rVV10 gives HfSeTe (space group P-3m1, no. 164) a softest optical mode frequency at q = 0 (negative if unstable) of 20.74 cm⁻¹.
HSE06 predicts that IrN₂ (space group P2₁/c, no. 14) (+1.5% uniaxial strain parallel to [100]) has a softest optical mode frequency at q = 0 (negative if unstable) of 181.2 cm⁻¹.